Computed values

According to LDA, Pb substituting for Al (next to 12 Ag) in Ag7Al3 in P-1 (1 in 9) (remark: doubtful: it includes the strain energy of another functional's geometry) has a ΔE_sub of 1.2 eV.

At the PET-OMAD-S (machine-learned potential) level, a Li atom occupying an Ag lattice site (Li_Ag) (next to 12 Ag) in Ag₅Zr in C2/m (1/30 substitution) shows a ΔE_sub of -0.7 eV.

At the SevenNet-0 (machine-learned potential) level, a Pb atom occupying a Ta lattice site (Pb_Ta) in beta-tantalum heminitride (1/18 substitution) shows a ΔE_sub of 3.9 eV.

At the LDA level, a P atom occupying a Te lattice site (P_Te) (site 1 of 2) in Y₈GeAs₃Te₄ in R3̄m (1/8 substitution) (remark: doubtful: it includes the strain energy of another functional's geometry) shows a ΔE_sub of 0.0 eV.

At the r2SCAN+SOC level, a Te atom occupying a S lattice site (Te_S) in LiCNS in Pnma (1/16 substitution) (remark: doubtful: it includes the strain energy of another functional's geometry) shows a ΔE_sub of 1.5 eV.

At the PET-MAD-S 1.6 (machine-learned potential) level, a Hg atom occupying a Cd lattice site (Hg_Cd) in CdFr₂Se₂ in Ibam (1/6 substitution) shows a ΔE_sub of 1.0 eV.

According to r²SCAN, a Ga atom occupying a Nb lattice site (Ga_Nb) in A15 Nb₃Te (1/24 substitution) (remark: doubtful) has a ΔE_sub of 1.5 eV.

According to r²SCAN, Br substituting for O in reidite (ZrSiO4) in I41/a (1 in 16) has a ΔE_sub of 7.9 eV.

According to r²SCAN, Si substituting for Al in Ti7Al in Fm-3m (1 in 4) has a ΔE_sub of -0.7 eV.

According to GGA-PBEsol, a Sn atom occupying a Ta lattice site (Sn_Ta) in ditantalum pentoxide in Cmmm (1/8 substitution) has a ΔE_sub of 6.2 eV.

According to HSE, Sb substituting for Se (next to 4 Hg) in MgHg3Se2Te2 in Pmm2 (1 in 8) has a ΔE_sub of 1.5 eV.

According to HSE, Ni substituting for Pt (8-fold site) in Y2HfPt3Si4 in P-4m2 (1 in 9) has a ΔE_sub of 1.6 eV.

According to HSE, a Ge atom occupying a Si lattice site (Ge_Si) in Ru₂PuSi₂ in I4/mmm (1/10 substitution) (remark: doubtful: it includes the strain energy of another functional's geometry) has a ΔE_sub of 0.6 eV.

According to HSE, a Te atom occupying a S lattice site (Te_S) in indium(II) sulfide in Pnnm (1/16 substitution) (remark: doubtful: it includes the strain energy of another functional's geometry) has a ΔE_sub of 0.7 eV.

According to SOGGA11, a Cu atom occupying a Pd lattice site (Cu_Pd) in InPd₃ in Pm3̄m (1/24 substitution) (remark: doubtful: it includes the strain energy of another functional's geometry) has a ΔE_sub of 0.1 eV.

According to GGA-PBEsol, a F atom occupying an O lattice site (F_O) (site 3 of 4) in strontium tetraborate in Pmn2₁ (1/28 substitution) (remark: doubtful: the cell isn't fully relaxed) has a ΔE_sub of 4.0 eV.